Calculated properties

bare amorphous HfO2 substrate, surface Hf atom (bonded to 5 O, and to Cl of the adsorbate; 1.7 Å below the adsorbate-free surface's top heavy atom) beside reacted HCl (split into Cl (on Hf) and H (on O)), adsorbate coverage of 0.84 per nm² by r2SCAN ΔSCF on r2SCAN+rVV10 geometries (remark: its lab check passed, but had no case like this; one small patch, and a learned potential made the glass; other products may be lower; less sure for a transition metal in a compound) -> core-level Hf 4f7/2 binding-energy shift (relative to the substrate's own line) 0.31 eV, initial-state part of the Hf 4f7/2 shift (relative to the substrate's own line) 0.25 eV, final-state (screening) part of the Hf 4f7/2 shift (relative to the substrate's own line) 0.06 eV